Computed values

HSE06 predicts that copper replacing vanadium (Cu_V) in Mg3V2O8 in #64 (1/4 substitution) has a ΔE_sub of 11.54 eV.
LDA gives Al substituting for Ga in BaCaZn2Ga2 in P-3m1 (1 in 8) (remark: doubtful: it includes the strain energy of another functional's geometry) a ΔE_sub of 0.47 eV.
LDA predicts that lead replacing copper (Pb_Cu) in ordered CuGa0.5Al0.5Te2 in #121 (1/8 substitution) (remark: doubtful: it includes the strain energy of another functional's geometry) has a ΔE_sub of 1.42 eV.
PBEsol predicts that Ru substituting for Al in PdAl2 in Fm-3m (1 in 32) (remark: doubtful) has a ΔE_sub of 2.29 eV.
r²SCAN+SOC gives silver replacing aluminum (Ag_Al) (site 3 of 4) in NbMoCoAl9 in #149 (1/27 substitution) a ΔE_sub of 1.28 eV.
SevenNet-l3i5 (machine-learned potential) predicts that gallium replacing germanium (Ga_Ge) (site 2 of 2) in ordered Sn0.25Ge0.75O2 in #5 (1/6 substitution) has a ΔE_sub of 1.61 eV.
PBEsol predicts that yttrium replacing lanthanum (Y_La) (15-fold site) in La2Zn5Sn in #11 (1/8 substitution) has a ΔE_sub of -0.04 eV.
r2SCAN predicts that gold replacing nickel (Au_Ni) (next to 11 Ni and 1 Ta) in TaNi8 in #139 (1/24 substitution) has a ΔE_sub of 0.51 eV.
r2SCAN gives antimony replacing silicon (Sb_Si) in Ba2Ga3Si in #187 (1/4 substitution) a ΔE_sub of -0.66 eV.
BLYP gives iodine replacing selenium (I_Se) (next to 1 Hg and 3 Mg) in ordered Mg0.5Hg0.5Se in #31 (1/16 substitution) (remark: doubtful: it includes the strain energy of another functional's geometry) a ΔE_sub of 0.56 eV.
HSE06 predicts that Au substituting for Mn in MnAl in Pm-3m (1 in 16) has a ΔE_sub of -0.49 eV.
r2SCAN predicts that sulfur replacing phosphorus (S_P) (next to 1 Al and 3 Ga) in Ga2Al3N3P2 in #160 (1/8 substitution) has a ΔE_sub of -0.55 eV.
PBEsol gives gold replacing nickel (Au_Ni) in YRh2NiSi2 in #74 (1/6 substitution) a ΔE_sub of 1.26 eV.
LDA gives silver replacing silicon (Ag_Si) in eulytite (Bi4Si3O12) (1/6 substitution) (remark: doubtful: it includes the strain energy of another functional's geometry) a ΔE_sub of 10.97 eV.
BEEF-vdW predicts that ruthenium replacing iron (Ru_Fe) in FeCo2NiB4 in #6 (1/4 substitution) (remark: doubtful: it includes the strain energy of another functional's geometry) has a ΔE_sub of 0.40 eV.
r2SCAN gives zirconium replacing hafnium (Zr_Hf) in Hf4InSn in #124 (1/16 substitution) a ΔE_sub of -0.23 eV.
SOGGA11 predicts that rhodium replacing indium (Rh_In) in InS in #58 (1/16 substitution) (remark: doubtful: it includes the strain energy of another functional's geometry) has a ΔE_sub of -0.02 eV.
HSE06+D3(BJ) predicts that P substituting for Sb in paraelectric SbSI in Pnma (1 in 8) has a ΔE_sub of 0.76 eV.
PET-OMat-S (machine-learned potential) gives rhenium replacing niobium (Re_Nb) in A15 Nb3Si (1/24 substitution) a ΔE_sub of -0.08 eV.
SevenNet-0 (machine-learned potential) predicts that lanthanum replacing titanium (La_Ti) in rock-salt TiC (1/16 substitution) has a ΔE_sub of 4.95 eV.
LDA predicts that Nb substituting for W (site 1 of 3) in W3MoS5Te3 in P3m1 (1 in 9) (remark: doubtful: it includes the strain energy of another functional's geometry) has a ΔE_sub of -0.97 eV.
PBEsol gives copper replacing nickel (Cu_Ni) in Sc3NiAu2 in #123 (1/4 substitution) a ΔE_sub of 0.44 eV.
HSE06 gives antimony replacing chromium (Sb_Cr) in CrN in #139 (1/16 substitution) (remark: doubtful: it includes the strain energy of another functional's geometry) a ΔE_sub of 5.61 eV.
r²SCAN+rVV10 predicts that silicon replacing aluminum (Si_Al) in La2FeAlO6 in #12 (1/4 substitution) (remark: not the ground state; doubtful: it includes the strain energy of another functional's geometry) has a ΔE_sub of 1.10 eV.
PET-OMat-S (machine-learned potential) gives Mn substituting for Ni in hcp Ni in P63/mmc (1 in 36) a ΔE_sub of -0.47 eV.
GAM gives bromine replacing oxygen (Br_O) (site 1 of 3) in YCrO4F in #12 (1/16 substitution) (remark: doubtful: it includes the strain energy of another functional's geometry) a ΔE_sub of 1.88 eV.
PBEsol predicts that copper replacing cadmium (Cu_Cd) in BeCdGe2P4 in #82 (1/5 substitution) has a ΔE_sub of 0.21 eV.
OFR2 gives phosphorus replacing tellurium (P_Te) (next to 3 Pd) in HfPdTe4 in #164 (1/16 substitution) (remark: doubtful: it includes the strain energy of another functional's geometry) a ΔE_sub of 0.69 eV.
rev-vdW-DF2 gives tantalum replacing hafnium (Ta_Hf) (13-fold site) in Hf3Te2 in #139 (1/15 substitution) (remark: doubtful: it includes the strain energy of another functional's geometry) a ΔE_sub of 0.92 eV.
r2SCAN gives antimony replacing selenium (Sb_Se) (site 2 of 3) in Cd2Zn4S3Se3 in #6 (1/6 substitution) a ΔE_sub of 2.53 eV.
r²SCAN+D3(BJ)-ATM gives bromine replacing sulfur (Br_S) (site 2 of 2) in Y6As2PS3 in #2 (1/9 substitution) a ΔE_sub of 2.09 eV.
PBEsol gives gold replacing silver (Au_Ag) (8-fold site) in Ag2CuAsO4 in #1 (1/10 substitution) a ΔE_sub of 0.98 eV.